DFT results

crystal	functional	distance to the closest Ag atom at the transition state for the easiest surface hop [angstrom]	adatom z coordinate at the saddle point of the easiest hop, with the clean surface's topmost atom at z = 0 [angstrom]	q_Bader(TS), lowest-barrier hop [e]	abs(μ_spin) on the adatom (Hirshfeld, easiest-hop saddle) [Bohr magnetons]
single adsorbed molybdenum atom on (111)-oriented silver strained 3% in biaxial tension	r2SCAN+rVV10	2.76	2.16	0.35	4.65